First-principles data

With HISS, we obtain for the N_O defect in amorphous InGaZnO₄ with a low mass density of 5.24 g cm⁻³ (O site, originally CN = 3 with r(O–Ga) = 1.86, 1.88 Å and r(O–Zn) = 2.04 Å) (remark: a learned potential made the glass; not checked against measurements, and a related check on crystals missed; a single hole may be bound too weakly; one site in one model) a (1+/0) CTL below the CBM of 1.90 eV, a (0/1-) CTL below the CBM of 0.90 eV, a (1+/0) CTL above the VBM of 1.63 eV and a (0/1-) CTL above the VBM of 2.63 eV.